We ran r²SCAN on Cu4ScSi2 (space group #166) and found that its states at the Fermi level is 0.38 per eV per atom.
When SrP15 (space group #2) is calculated with r²SCAN+rVV10, the mean Bader basin volume (Sr) is 19.8 Å³ and the mean Bader basin volume (P) is 21.3 Å³.
We ran r²SCAN+U on KNpGeO5 (space group C2/c) and found that its sizes of spin moments (with spin-orbit coupling, Np) is 1.70 μB.
When cerium pentaphosphate (space group #53) is calculated with r²SCAN+U, the mean Bader basin volume (Ce) is 17.4 Å³, the mean Bader basin volume (P) is 2.9 Å³ and the mean Bader basin volume (O) is 16.4 Å³.
When Pd2BaF6 (space group #139) is calculated with r²SCAN shifted to the HSE06 gap, the refractive index at long wavelengths is 2.02, the electronic permittivity is 4.06, the refractive index at 589 nm is 2.32, the birefringence at long wavelengths is 0.463, the birefringence at 589 nm is 0.855 and the onset of direct absorption at 1 per μm is 2.61 eV.
We ran r²SCAN+rVV10 on W3Te4 (space group #148) and found that its volume is 25.7 Å³/atom.
We ran r²SCAN shifted to the HSE06 gap with spin–orbit coupling on Cs5I4Cl (space group #71) and found that its onset of direct absorption at 1 per μm is 4.74 eV, its theoretical onset above band gap is 0.07 eV, its onset of direct absorption at 10 per μm is 5.31 eV, its direct absorption at 589 nm is 0.00 per μm and its efficiency of an ideal solar cell 0.5 μm thick by direct absorption is 0.0 %.
We ran r²SCAN on Rh5CsSe8 (space group #12) and found that its energy above hull is 0.0 meV/atom, its cohesive energy is 4.06 eV/atom and its density is 6.94 g/cm³.
When Ba8Pd3Pt (space group R-3m) is calculated with r²SCAN+rVV10, the mean Bader charge (Ba) is 0.83 e, the mean Bader charge (Pd) is -1.62 e and the mean Bader charge (Pt) is -1.79 e.
When Ni2NbTe2Se (space group #11) is calculated with r²SCAN+rVV10, the elastic constant (C11) is 40.0 GPa, the elastic constant (C12) is 26.5 GPa, the elastic constant (C13) is 29.0 GPa, the elastic constant (C22) is 83.8 GPa, the elastic constant (C23) is 33.1 GPa and the elastic constant (C33) is 99.3 GPa.
When SnPdSc4O (space group #63) is calculated with r²SCAN, the interband ε2 (3 eV) is 9.7 and the interband ε2 (5 eV) is 7.7.
We ran r²SCAN on AuCuHfMg (space group #216) and found that its states at the Fermi level is 0.43 per eV per atom.
When Zn4La5Ge (space group #123) is calculated with r²SCAN, the mean Bader charge (La) is 1.17 e, the mean Bader charge (Zn) is -1.07 e and the mean Bader charge (Ge) is -1.55 e.
We ran r²SCAN on Zn8MgCa3 (space group #160) and found that its reflectance (450 nm) is 76 %, its reflectance (550 nm) is 72 %, its reflectance (633 nm) is 76 % and its reflectance (650 nm) is 76 %.
We ran r²SCAN+rVV10 on C24H26Co (space group #2) and found that its gap slope with pressure is -152 meV/GPa, its theoretical gap slope with log volume is 1.43 eV, its theoretical least direct gap slope with log volume is 0.32 eV and its hydrostatic bulk modulus is 9.4 GPa.
When Pd8La3Sr (space group #156) is calculated with r²SCAN, the field gradient Vzz (Sr) is -0.43 ×10²¹ V/m², the field gradient's asymmetry (Sr) is 0.00, the quadrupole coupling size (Sr) is 3.17 MHz and the highest NQR line (Sr) is 0.529 MHz.
When BiSn3Rh4Ba2 (space group #115) is calculated with r²SCAN, the volume is 23.8 Å³/atom.
We ran r²SCAN on In2MoTi3 (space group #65) and found that its states at the Fermi level is 0.36 per eV per atom.
When C7H4AgNO5 (space group P21/c) is calculated with r²SCAN+rVV10, the electron mass (at 2° from the normal to the ab plane) is 1.4 m_e, the electron mass (along b) is 2.3 m_e and the electron mass (at 2° from a) is 4.3 m_e.
When barium nickel tantalate (space group #164) is calculated with r²SCAN+U, the bulk over shear modulus is 1.77, the longitudinal sound speed is 5.82 km/s, the transverse sound speed is 3.30 km/s, the mean sound speed is 3.67 km/s, the Debye temperature is 458 K and the minimum lattice thermal conductivity is 1.2 W/(m K).
We ran r²SCAN on Al2VTa (space group #123) and found that its states at the Fermi level per eV per atom of its element (Ta 5d) is 0.44, its states at the Fermi level per eV per atom of its element (V 3d) is 0.70 and its states at the Fermi level per eV per atom of its element (Al 3p) is 0.11.
We ran r²SCAN+U on MgV2O10P2 (space group #14) and found that its hole mass (along a) is 16 m_e.
When V4ZnS8 (space group #216) is calculated with HSE, the theoretical least direct gap is 1.44 eV.
We ran HSE on TmOCl (space group #166) (remark: 4f levels left out) and found that its theoretical least direct gap is 6.46 eV.